Calculated properties

trigonal TlGaSiF6 (space group P3m1, trigonal) was studied in r²SCAN shifted to the HSE06 gap, where its E_onset (direct absorption, α = 1/μm) equals 5.78 eV, its calculated excess of the optical onset over the energy gap equals 0.04 eV, its E_onset (direct absorption, α = 10/μm) equals 5.80 eV, its coefficient of direct absorption for 589 nm light equals 0.00 per μm and its maximum theoretical PV efficiency for a 0.5-micrometer-thick absorber (direct absorption only) equals 0.0 %. Within r²SCAN shifted to the HSE06 gap, tetragonal LiLa2AgO2Se2 (space group P-4m2, tetragonal) is found to have an E_onset (direct absorption, α = 1/μm) of 3.02 eV, a calculated excess of the optical onset over the energy gap of 0.05 eV, an E_onset (direct absorption, α = 10/μm) of 3.58 eV, a coefficient of direct absorption for 589 nm light of 0.00 per μm and a maximum theoretical PV efficiency for a 0.5-micrometer-thick absorber (direct absorption only) of 4.2 %. monoclinic Ba2HfS4 (space group P2_1/m, monoclinic) was studied in r²SCAN+rVV10 shifted to the HSE06 gap, where its E_onset (direct absorption, α = 1/μm) equals 3.77 eV, its calculated excess of the optical onset over the energy gap equals 0.33 eV, its E_onset (direct absorption, α = 10/μm) equals 4.22 eV, its coefficient of direct absorption for 589 nm light equals 0.00 per μm and its maximum theoretical PV efficiency for a 0.5-micrometer-thick absorber (direct absorption only) equals 0.6 %. Within r²SCAN shifted to the HSE06 gap+SOC, LaAtBr2 (space group P21/m) is found to have an E_onset (direct absorption, α = 1/μm) of 2.92 eV, a calculated excess of the optical onset over the energy gap of 0.11 eV, an E_onset (direct absorption, α = 10/μm) of 3.54 eV, a coefficient of direct absorption for 589 nm light of 0.00 per μm and a maximum theoretical PV efficiency for a 0.5-micrometer-thick absorber (direct absorption only) of 5.6 %. rhombohedral ordered NaIn0.5Al0.5F3 (space group R3, rhombohedral) was studied in r²SCAN shifted to the HSE06 gap, where its E_onset (direct absorption, α = 1/μm) equals 4.95 eV, its calculated excess of the optical onset over the energy gap equals 0.27 eV, its E_onset (direct absorption, α = 10/μm) equals 5.13 eV, its coefficient of direct absorption for 589 nm light equals 0.00 per μm and its maximum theoretical PV efficiency for a 0.5-micrometer-thick absorber (direct absorption only) equals 0.0 %. Within r²SCAN shifted to the HSE06 gap, monoclinic Ra2BiTaO6 (space group C2/m, monoclinic) is found to have an E_onset (direct absorption, α = 1/μm) of 3.89 eV, a calculated excess of the optical onset over the energy gap of 0.10 eV, an E_onset (direct absorption, α = 10/μm) of 4.35 eV, a coefficient of direct absorption for 589 nm light of 0.00 per μm and a maximum theoretical PV efficiency for a 0.5-micrometer-thick absorber (direct absorption only) of 0.1 %. Cr(SO4)F (space group C2/c) was studied in r²SCAN+U shifted to the HSE06 gap, where its E_onset (direct absorption, α = 1/μm) equals 4.92 eV, its calculated excess of the optical onset over the energy gap equals 0.21 eV, its E_onset (direct absorption, α = 10/μm) equals 5.77 eV, its coefficient of direct absorption for 589 nm light equals 0.00 per μm and its maximum theoretical PV efficiency for a 0.5-micrometer-thick absorber (direct absorption only) equals 0.0 %. monoclinic KCeI4 (space group C2/m, monoclinic) was studied in r²SCAN+rVV10 shifted to the HSE06 gap, where its E_onset (direct absorption, α = 1/μm) equals 4.77 eV, its calculated excess of the optical onset over the energy gap equals 1.37 eV, its E_onset (direct absorption, α = 10/μm) equals 5.70 eV, its coefficient of direct absorption for 589 nm light equals 0.00 per μm and its maximum theoretical PV efficiency for a 0.5-micrometer-thick absorber (direct absorption only) equals 0.0 %.